Calculated properties

formula	space group	theory	polycrystalline Poisson's ratio ν (Hill average)	polycrystalline longitudinal sound velocity [km/s]	speed of sound (shear waves, polycrystal) [km/s]	Debye temperature from elastic constants [K]	experimental value
rock-salt lanthanum antimonide	Fm-3m	DFT (PBEsol)	0.270	3.951	2.220	226.4	Debye temperature 190 K (NaCl type, single crystal)